scheelite strontium tungstate, [001]–[100] shear strain: +3%; vdW-DF (remark: doubtful); hole effective mass (harmonic mean over directions) 3.032 m₀
Li5PSe in P4/mmm; MS2 (remark: doubtful); hole effective mass (harmonic mean over directions) 0.486 m₀
Pb₃HgTe₄ in P1, No. 1, P1 ordering, 46% unlike pairs; DFT (r2SCAN) (remark: doubtful); hole effective mass (harmonic mean over directions) 0.190 m₀
Ca₃AsClBr₂ in P4/mmm, No. 123; SCAN; hole effective mass (harmonic mean over directions) 0.419 m₀
K2NiF4-type C2S; DFT (r2SCAN); hole effective mass (harmonic mean over directions) 1.080 m₀
digallium pentatelluride (Ga₂Te₅) in I4/m, No. 87, uniaxial strain ∥ [100]: +3%, transverse dimensions constant; MS-PBEl (remark: doubtful); hole effective mass (harmonic mean over directions) 0.419 m₀
Hf₂SnSSe₅ in P3m1, No. 156; r2SCAN+rVV10; hole effective mass (harmonic mean over directions) 0.295 m₀
ordered BeZn₀.₅Hg₂.₅S₄ in C2, No. 5; SG4; hole effective mass (harmonic mean over directions) 0.262 m₀
pyrite-type SiN₂, (001) biaxial strain, ε = +1.2%; DFT (PBEsol) (remark: doubtful); hole effective mass (harmonic mean over directions) 0.719 m₀
LaLuAl₂O₆ in R32, No. 155; DFT (PBEsol); hole effective mass (harmonic mean over directions) 0.935 m₀
BaFeSO₆ in P312, No. 149; hybrid DFT (HSE06); hole effective mass (harmonic mean over directions) 1.889 m₀; maximum atom-resolved spin moment 1.965 Bohr magnetons
W₂MoS₄Te₂ in Cm, No. 8; mTASK; hole effective mass (harmonic mean over directions) 0.805 m₀
ordered In₀.₂₅Al₀.₇₅P₀.₇₅Sb₀.₂₅ in Pmm2, No. 25; DFT (PBEsol) (remark: doubtful); hole effective mass (harmonic mean over directions) 0.251 m₀
Sr2Cu2MgO2Se2 in I4/mmm; DFT (PBEsol); hole effective mass (harmonic mean over directions) 0.502 m₀
C2H6Hg in P21/c, at 1.5 GPa; r2SCAN+rVV10; hole effective mass (harmonic mean over directions) 1.585 m₀
ordered RbSr₀.₅Ca₀.₅As₀.₅P₀.₅ in Pm, No. 6, under uniaxial strain of +3% in the [100] direction; DFT (PBEsol) (remark: doubtful); hole effective mass (harmonic mean over directions) 1.072 m₀
C₁₀H₂I₂O₂S₂ in P2₁/c, No. 14, under 1.5 GPa; rVV10; hole effective mass (harmonic mean over directions) 1.320 m₀
C₁₆H₁₀HgN₄S₄ in C2, No. 5; DFT (LDA); hole effective mass (harmonic mean over directions) 8.599 m₀
K₄NiPdS₄ in C2/m, No. 12; DFT (r2SCAN) (remark: doubtful); hole effective mass (harmonic mean over directions) 2.838 m₀
LaInHgS₃ in Cmcm, No. 63, uniaxial strain ∥ [100]: +1%, transverse dimensions constant; DFT (r2SCAN); hole effective mass (harmonic mean over directions) 0.502 m₀; ΔE vs. the undeformed cell 0.295 meV per atom; longitudinal stress in uniaxial tension (+) or compression (−) 0.406 GPa
ordered Zr₀.₅Ti₀.₅O₂ in I4₁md, No. 109; LDA+U; hole effective mass (harmonic mean over directions) 2.057 m₀
GeTiO₃ in P4mm, No. 99, under 16 GPa; DFT (r2SCAN); hole effective mass (harmonic mean over directions) 0.536 m₀
Cl in C2/m; DFT (LDA) (remark: doubtful); hole effective mass (harmonic mean over directions) 1.087 m₀
MgCd₆Te₇ in R3m, No. 160; DFT (PBEsol); hole effective mass (harmonic mean over directions) 0.186 m₀
manganese(II) dicyanamide (MnC₄N₆) in P4₂/mnm, No. 136; DFT (PBEsol) (remark: not the ground state; doubtful); hole effective mass (harmonic mean over directions) 5.964 m₀
Si₅H₁₀N₂Te₂ in C2/c, No. 15, under 6 GPa; rVV10; hole effective mass (harmonic mean over directions) 0.780 m₀
Cs₂KYBr₆ in Fm-3m, No. 225, (001) biaxial strain, ε = +3.6%; DFT (r2SCAN) (remark: doubtful); hole effective mass (harmonic mean over directions) 2.007 m₀
NaNbS2 in P-6m2; DFT (r2SCAN); hole effective mass (harmonic mean over directions) 0.645 m₀
UCdO4 in R-3m; DFT (LDA); hole effective mass (harmonic mean over directions) 1.398 m₀
Cu₂TiCl₆ in R3, No. 146; rev-vdW-DF2 (remark: doubtful); hole effective mass (harmonic mean over directions) 1.363 m₀
CdAs₂S₄ in R-3m, No. 166; HLE16 (remark: doubtful); hole effective mass (harmonic mean over directions) 1.817 m₀
MgZnMo2O8 in P2; AM05 (remark: doubtful: the differences between the cells may be largely numerical noise or rounding); hole effective mass (harmonic mean over directions) 2.251 m₀